Crystal, Symmetry, System, Functional, Remark, Result
perovskite SrZrO3/BaZrO3 (111) superlattice, -, "repeat unit of 2 + 2 cation layers, cell fully relaxed in P-1, pseudocubic a, b, c from shortest to longest, fixed-cell monodomain response at 0 K", PBEsol, not checked against measurements; its symmetry isn't settled, mean static dielectric constant ε0 48.7; static εr normal to the layers 67.3; static k-value in the a direction 46.3; static dielectric constant along b 50.6; zero-frequency relative permittivity for E ∥ c 49.2
amorphous Al2O3 capacitor with W(110) electrodes and 6.2 excess O atoms per nm², -, "interstitial O (1.4 Å outside the electrode's outer plane; nearest its centre are O at 0.0 Å, W at 2.1 Å and W at 2.1 Å) in a stack", PBEsol on r2SCAN geometries, "atoms' shifts narrowly missed their lab check; one small model of the interface; the stack has a lower, rebuilt form", defect-induced initial-state Al 2p binding-energy shift averaged over 2 atoms 3.4 Å from the defect center (higher-valued of 2 site types at that distance) -0.12 eV
"a stack of α-In2Se3-type Ga2Se3 (fourfold side up), α-In2Se3-type Ga2Se3 (fourfold side down) and α-In2Se3-type Ga2Se3 (fourfold side up) (bottom to top) in AcBbA BcCaB CbAaC stacking", -, "sites lettered from the bottom, anions in capitals", rev-vdW-DF2, not checked against measurements; sensitive to the choice of valence shells, Eb per interface 16.70 meV/Å^2
zinc blende ZnS, -, "point defect S_Zn, total spin moment of 1 μB in the +1 charge state and 0 μB in the 0 charge state", r²SCAN, such values missed their lab check, "reorganization energy in charge state 0, from the optimized geometry of charge state +1 0.64 eV"
PtO(CH2CHCH2)_ads on platinum (111), -, -, RPBE//rev-vdW-DF2, the same calculation in rev-vdW-DF2 missed its lab check, "reaction energy to form it from solid platinum and gaseous CH4, H2O and H2 5.41 eV"
amorphous Si52N56H16 (a model of Si-rich SiN:H at 13 at.% H concentration), -, "one HF molecule, most favorable site in one cell, center to nearest glass atom 2.36 Å before insertion, shortest contact after insertion 1.64 Å for H–N", rev-vdW-DF2 on r2SCAN+rVV10 geometries, "not checked against measurements; the glass is a bond-switching model; for the intact gas, which may also react with the glass", "insertion energy (from the gas phase, negative when bound) -0.48 eV"
CoSi2, Fm-3m, interstitial niobium diffusion, optB86b-vdW on r2SCAN geometries, not checked against measurements, 3D migration barrier 2.58 eV; highest saddle-point energy along the Nb diffusion path relative to bulk Nb 2.84 eV
surface-hydroxylated m-ZrO2(-111) (4.5 OH_br/nm²), -, "Cl atom (bonded to Al, and to Zr of the surface; accepting an H bond from O) of intact adsorbed AlMe2Cl, adsorbate coverage of 0.75 per nm²", HSE06 ΔSCF on r2SCAN+rVV10 geometries, "its lab check passed, but had no case like this; partly dissociated, with a bond stretched by over 18%; a bond of the surface opens", "Cl 2p3/2 BE (vs. E_vac of the adsorbate-free surface, one-point calibration to experiment) 202.68 eV"
alpha-quartz GeO2, P3121, "F on O's site next to Y on Ge's site, charge -1, spin 1/2, about C1 symmetry, nucleus: O with 2 Ge at 1.74 to 1.77 Å, 1.77 Å from the atom with the most spin", HSE06, this charge is never the stable one, spin-up minus spin-down p occupation in the atom's PAW sphere 0.051 electrons
4H-SiC (P63mc) with Ti on 2.78% of the C sites (1.3×10²¹ cm⁻³), -, "periodic array of neutral dopants, site beside 4 Si (quasi-cubic), at the undoped r2SCAN lattice, site symmetry m, no spin-orbit coupling", TASK on r2SCAN geometries, not checked against measurements, theoretical mean energy of the third-lowest impurity band in the gap (above the valence band edge) 2.05 eV; theoretical bottom of the third-lowest impurity band in the gap (above the valence band edge) 1.84 eV; theoretical top of the third-lowest impurity band in the gap (above the valence band edge) 2.16 eV; filling of the third-lowest impurity band in the gap 100 %; share on Ti of the third-lowest impurity band in the gap 48 %; share on Ti's neighbors of the third-lowest impurity band in the gap 23 %
amorphous InGaZnO4, -, "In atom (bonded to 6 O; 2.89 Å from the defect) at an O vacancy holding one H (charge -1; as H on metal; the missing O was bonded to 2 Ga and 1 Zn; nearest metals Ga at 1.5 Å, Ga at 1.5 Å, Zn at 2.0 Å, Zn at 3.8 Å and In at 3.8 Å)", r²SCAN, "not checked against measurements; a learned potential made the glass; metals trap two of the electrons, and in HSE06 such forms are almost never as stable as charge +1; without the cell's charged background, about 0.2 eV higher per unit of positive charge; with the core hole its sign may differ", initial-state In 1s core-level shift (CLS) from the mean In binding energy in the defect-free film -0.14 eV; initial-state ΔBE(In 1s) vs. the same atom without the defect 0.02 eV
HfO2, Pca2_1, "(F_O + Sr_Hf) complex, charge 0, spin 1/2, on the O site with 3 Hf at a mean 2.10 Å, about C1 symmetry, nucleus: Hf with 7 O at 2.02 to 2.27 Å, 2.08 Å from the atom with the most spin", HSE06, this charge is never the stable one; the electron may be partly the host's own; the isotropic part lacks core polarization, smallest-magnitude principal value of the ¹⁷⁷Hf hyperfine tensor -24.5 MHz; intermediate-magnitude principal value of the ¹⁷⁷Hf hyperfine tensor -26.0 MHz; principal component of A(¹⁷⁷Hf) with the largest absolute value -27.6 MHz
"aq. HO2⁻ oxidation of Ge(OH)2F-SiH3 (Ge-Si bond, cluster model for SiGe)", -, "with 3 extra water molecules treated explicitly, 1 mol L⁻¹ etchant, oxidation via a multistep mechanism", ωB97M-V/SMD//B3LYP-D4, "this method missed its lab check; another path, with a much lower barrier, may be taken instead; ωB97M-V's barriers for Ge and SiGe are far above those from measured etch rates", gas-phase electronic contribution to the activation free energy at 25 °C 29.3 kJ mol⁻¹; continuum solvation contribution to ΔG‡ at 25 °C 9.2 kJ mol⁻¹; ZPE correction to the activation free energy at 25 °C -1.8 kJ mol⁻¹; thermal contribution to the activation enthalpy (excluding zero-point energy) at 25 °C -3.5 kJ mol⁻¹; entropic contribution (−TΔS‡) to the Gibbs free energy of activation at 25 °C 6.3 kJ mol⁻¹
a-TiO2, -, "reaction Ti-O + H2S → Ti-SH + H-O of one molecule with one Ti-O bond, single site chosen for a low-energy TS and product: bond length 2.08 Å, Ti under attack bound to 5 O, departing O bound to 2 Ti with a bond angle of 143°", r2SCAN+rVV10, this method missed its lab check on reaction energies; a learned potential made the glass; other bonds change too; the search is unsure in glasses with a metal; the attacked bond doesn't fully break; includes a lasting rearrangement of the glass, "energy change on reaction, starting from the free gas and the gas-free glass (negative when favoured) -0.11 eV"
LiF, Fm-3m, "tensile axis ∥ [110], all other σij = 0", r²SCAN, -, dilatation at 1% applied strain in tension 0.6 %; dilatation at 2.5% applied strain in tension 1.5 %; dilatation at 5% applied strain in tension 3.0 %; dilatation at 7.5% applied strain in tension 4.6 %; dilatation at 10% applied strain in tension 6.3 %; dilatation at 12.5% applied strain in tension 8.2 %
wurtzite AlN with Ca on 16.7% of the cation sites and Si on 16.7% of the cation sites, -, "(0001) film at -1% biaxial strain, one quasi-random Al32Ca8Si8N48 cell, uniform polarization reversal through the layered hexagonal structure", HSE06 on r2SCAN+rVV10 geometries, not checked against measurements, polarisation switching barrier 535.0 meV per formula unit